Simulation summary

Experimentally, InI (Cmcm) has an electronic permittivity of 7.7.
Task: estimate the GGA-PBEsol result for indium(I) iodide (InI) [Cmcm] (using the r2SCAN-rVV10 relaxed structure) (remark: on the structure from r²SCAN+rVV10).
Answer: ε_inf 10.2

Task: estimate the rVV10 result for LaAl [Cmcm].
Answer: formation energy -0.4 eV/atom

Task: estimate the GGA-PBEsol result for Heusler Ni2ZrAl.
Answer: spin contribution to the Ni magnetic moment 0.00 μB

Task: estimate the r2SCAN+D3 result for NaBa4Sb3O12 [Im-3m].
Answer: formation energy -2.4 eV/atom